With r2SCAN ΔSCF, we obtain for Cd-site Sn (SnCd) in Cd1 Te1 (charge 0, atom: Cd with 4 Te at 2.83 to 2.84 Å, 4.7 Å from the defect) (remark: such values missed their lab check, which had only other elements) a Cd 3d core-level binding energy shift from the defect-free crystal of 0.00 eV, an initial-state component of the cadmium 3d XPS chemical shift, referenced to the defect-free host of 0.02 eV and a final-state term of the Cd 3d CLS (referenced to the defect-free bulk) of -0.02 eV.